When Se substituting for S in CdI2-type SiS2 (P-3m1) (2.08% Se) is calculated with M11 (remark: doubtful: the k-mesh, or the interpolation on it, may be too coarse), the calculated widest gap near the Fermi level is 6.928 eV and the calculated gap between filled and empty levels is 6.928 eV. We ran PBEsol on Rh substituting for Sn in L12 Ni3Sn (Pm-3m) (1 in 8) and found that its lattice constant a is 3.663 Å, its mean distance from the doped site to its 12 nearest neighbours is 2.543 Å and its change in volume per atom is -1.165 %. We ran r2SCAN+rVV10 on VNi7 (Fm-3m) (remark: doubtful) and found that its density of states within about 0.4 eV of the Fermi level is 1.068 states/eV per atom, its spin polarisation near the Fermi level is -60.06 % and its largest spin moment on one atom is 0.968 μB. When a neutral missing niobium atom (site 2 of 2) in Ca2Nb3O8 (C2/m) (26-atom cell, from the pure elements) is calculated with PBEsol (remark: doubtful: a missing or small moment may come from starting with too little spin, or none), the formation energy is 0.47 eV. We ran PBEsol on a (100)-oriented surface of Y2Ag2Sn (P4/mbm) (15.2 Å film) and found that its surface energy is 1.20 J/m². When neutral gallium on the indium site (site 2 of 2) in In2GaAs3 (P21) (24-atom cell) is calculated with HISS, the calculated widest gap near the Fermi level is 0.822 eV and the calculated gap between filled and empty levels is 0.822 eV. We ran HSE06 on a neutral fluorine self-interstitial in artroeite (H2PbAlO2F3) (36-atom cell) and found that its largest shift of a host atom is 0.540 Å. When a neutral missing cadmium atom in Cd3Sn3WO12 (R3) (38-atom cell) is calculated with PBEsol, the net spin moment of the cell is 2 μB and the largest spin moment on one atom is 0.280 μB. When Hf2Ti4SiGeO16 (Immm) is calculated with PBEsol0, the calculated band gap is 4.10 eV. Measurements on undoped ZnSe0.5Te0.5 (alloy, F-43m) find a band gap of 2.3 eV. When a gallium-on-zinc substitution (next to 1 Se and 3 Te) in ordered ZnSe0.5Te0.5 (P3m1) (1 in 18) is calculated with HSE06, the calculated widest gap near the Fermi level is 1.412 eV and the calculated gap between filled and empty levels is 0.000 eV. We ran HSE06 on the (10-10) surface of Cs4BeP2 (R-3m) (5.2 Å film) (remark: doubtful: two programs disagree under PBEsol) and found that its electron affinity is 1.12 eV. When a slab model of the (110) surface of Mg4In3Ga2 (about 8 Å thick (on the ordered crystal's own axes), with Hg for the outermost In) is calculated with PBEsol, the work function is 3.81 eV. We ran PBEsol on MnCo5Ga4 (P4/mmm) and found that its calculated band gap is 0.00 eV. When a zinc-on-palladium substitution (12-fold site) in Pd5InGe (P4/mmm) (1 in 20) is calculated with rev-vdW-DF2, the density of states within about 0.4 eV of the Fermi level is 0.254 states/eV per atom. When a bismuth-on-magnesium substitution (site 1 of 3) in Mg3CdZn2S6 (Cm) (1 in 9) is calculated with HSE06, the calculated gap between filled and empty levels is 1.299 eV, the net spin moment of the cell is 1 μB and the largest spin moment on one atom is 0.306 μB. When a neutral missing fluorine atom (site 5 of 6) in a sheet of MnAs2F12 (45-atom cell) is calculated with PBEsol, the height between the outermost atoms is 7.225 Å, the mean outward shift of the defect site's first shell of neighbours is -0.029 Å and the largest shift of a host atom is 0.509 Å.